Calculated properties

According to RPBE on r2SCAN geometries, one impact of a neutral 8 eV He atom on bare (100) face of W (incident along the normal, on a line that passes 1.86 Å from W at the top and 1.91 Å from W at the top, slab at 0 K, at the moment of the greatest force on the projectile) (remark: not checked against measurements; one trajectory, not a mean) has an E<sub>pot</sub> relative to the resting slab plus the isolated projectile of 7.03 eV.
According to r²SCAN, one impact of a neutral 25 eV He atom on p(2×2) asymmetric-dimer model of clean Si(100) (incident along the normal, on a line that passes 1.79 Å from Si at the top and 0.84 Å from Si 1.4 Å below the top, slab at 0 K, at the moment of the greatest force on the projectile) (remark: not checked against measurements; one trajectory, not a mean) has an E<sub>pot</sub> relative to the resting slab plus the isolated projectile of 16.94 eV.
At the PBEsol on r2SCAN geometries level, one impact of a neutral 14.3 eV Xe atom on bare (111) face of Pt (projectile launched 45° from the normal, aimed to miss one top-layer platinum atom by 1.69 Å and another by 0.41 Å, 0 K substrate, taken when the projectile feels the strongest force) (remark: not checked against measurements; one trajectory, not a mean) shows an E<sub>pot</sub> relative to the resting slab plus the isolated projectile of 3.21 eV.